First-principles data

Within DFT-LDA, MgGa2SnN4 [Amm2] (remark: doubtful: it includes the strain energy of another functional's geometry) is found to have an energy difference ΔE with respect to the I-42m ordered configuration of 64.42 meV per atom.